At the DFT-r2SCAN level, an O atom (bonded to 1 Ga and 3 Zn at 1.95 to 2.15 Å) in melt-quenched amorphous InGaZnO4 (quench rate 270 K/ps) (defect-free quenched configuration #5) (remark: such values missed their lab check; a learned potential made the glass) shows a nuclear quadrupole coupling constant C_Q of ¹⁷O of -3.23 MHz and a quadrupolar asymmetry parameter ηQ of 0.70.
According to r²SCAN-D4//PBE0-D3(BJ), the gas-phase reaction Ga(acac) + H2O → Ga(OH) + Hacac (acac: acetylacetonato) (remark: not checked against measurements) has a ΔH_rxn at 298 K of 52.5 kJ/mol.
At the DFT-HSE06 level, substitutional Al on the La site (Al_La) in hexagonal La2O3 [P-3m1] (charge +1, spin 1/2, about Cs symmetry, nucleus: O with 5 La at 2.67 to 2.80 Å and 4 O at 2.96 to 3.01 Å, with the most spin) shows a net p-electron spin within the atom's projector augmented-wave sphere of 0.692 electrons.
According to r²SCAN+rVV10, individual Ag atom on a free-standing 1H-WS2 membrane with a defect cut from its upper face by removing one W and three S atoms bonded to it (transition-state structure for through-plane migration across the sheet) has a height above the mid-plane of the sheet of -1.25 angstrom, a Bader effective charge of Ag, positive for electron loss of 0.21 e, a Hirshfeld magnetic moment of Ag of 0.05 Bohr magnetons, a spin moment of the whole cell (N↑ − N↓) of 1 Bohr magnetons, a shortest Ag–S distance d_min of 2.44 angstrom and a shortest Ag–W distance d_min of 2.75 angstrom.
According to r²SCAN+rVV10 with spin–orbit coupling, a vacancy of S beside a vacancy of S in the same plane in free-standing monolayer 1T-SnS2 (remark: such values missed their lab check) has a trap level Et − Ev (2+/+) of 0.83 eV, a trap depth Ec − Et (2+/+) of 1.12 eV, a charge-state transition energy E(+2/+1) on the absolute vacuum scale of -6.28 eV, a trap level Et − Ev (-/2-) of 2.54 eV, a trap depth Ec − Et (-/2-) of -0.59 eV and a charge-state transition energy E(-1/-2) on the absolute vacuum scale of -4.57 eV.
According to LDA on PBEsol geometries, randomly placed Si vacancies in RhSi [Pnma] (6.0 per 100 lattice sites, or 12% of the Si sites) (remark: a cell changed shape, which a film might not allow) has a DOS at EF of 0.38 states/(eV atom).
According to DFT-r2SCAN, a Ga atom (bonded to 4 O; 3.91 Å from the defect) at interstitial H (charge -1; as H on metal; nearest metals Ga at 1.5 Å, Ga at 1.9 Å, Ga at 2.9 Å, Ga at 3.2 Å and Ga at 3.3 Å) in amorphous Ga2O3 (remark: such values missed their lab check; a learned potential made the glass; usually not the lowest form at this charge; the sign means little, as η is near 1) has a gallium-71 quadrupolar coupling C_Q of -17.5 MHz and a quadrupolar asymmetry parameter ηQ of 0.96.
At the r²SCAN+rVV10 level, a loss peak (mostly the O-H stretch of OH bonded to Si; the higher in wavenumber of 2 such) in the infrared difference spectrum (after less before, reacting groups only, field normal to the surface, 20 cm-1 line width) of the step O-H* + SiHCl3 → O-SiHCl2* + HCl on amorphous SiO2 with 4.1 OH/nm² (1.5 nm² supercell) (remark: such values missed their lab check in r2SCAN+rVV10; one small patch, and a learned potential made the glass; the product may have lower forms) shows a band position (harmonic approximation) of 3861 1/cm.